Simulation summary

bare Cu(111) versus β-Si3N4(0001) with 6.0 OH and 6.0 NH per nm², initial uptake of Hf(NO3)4 with no inhibitor, precursor at 10 Pa; transition-state theory on r2SCAN+rVV10 (no better than guessing on published processes) (remark: this method missed its lab check on sticking probabilities; first steps on ideal surfaces, not a film's selectivity; the slab has a lower form; this approach missed its lab check on selectivity; uptake on Cu(111) may be too high; uptake on hydroxylated Si3N4 may be too high); lg of the uptake rate on Cu(111) relative to that on hydroxylated Si3N4, at 150 °C 0.0; lg of the uptake rate on Cu(111) relative to that on hydroxylated Si3N4, at 250 °C 1.0; lg of the uptake rate on Cu(111) relative to that on hydroxylated Si3N4, at 350 °C 1.2